Simulation summary

crystal  space group  functional  volume [Å³/atom]
EuLi2Se2  P-3m1  r²SCAN+rVV10  22